Formula, Space group, Case, Theory, Result
AlGaIn2As4, "R3m, No. 160", -, r²SCAN, lattice constant a 4.163 Å; lattice constant c 40.91 Å; density 5.079 g/cm³; mean distance to the nearest neighbour 2.501 Å
rubidium cadmium chloride, "P63/mmc, No. 194", ε_biax = -0.75% in the (10-10) plane, GGA-PBEsol, "energy relative to the unstrained cell 0.347 meV/atom; mean in-plane stress, positive in tension -0.265 GPa"
Y3LaSb2Se2, "Pm, No. 6", ε_biax = -0.5% in the (100) plane, GGA-PBEsol, lowest optical phonon at the zone centre (negative if imaginary) 64.02 cm⁻¹
La2MgSr, "Fm-3m, No. 225", -, MS-PBEl, formation energy 0.13 eV/atom
Bi2MgO6, "P42/mnm, No. 136", "biaxially strained by +1% in the (001) plane, cell otherwise fixed", r²SCAN, lowest optical phonon at the zone centre (negative if imaginary) 68.23 cm⁻¹
FePdPt2, P4/mmm, -0.75% uniaxial strain along [110], LAK, net magnetic moment 1.20 μB/atom
NiSn3N, "Cmcm, No. 63", -, PET-OMat-S (machine-learned potential), shear modulus (Hill average) 25.18 GPa; Young's modulus (Hill average) 68.84 GPa; Poisson's ratio (Hill average) 0.367; longitudinal speed of sound in a polycrystal 3.873 km/s; transverse speed of sound in a polycrystal 1.776 km/s; elastic Debye temperature 228.1 K
Au2Cs3Cl2Br3, "I4/mmm, No. 139", -, r²SCAN, volume 37.3 Å³/atom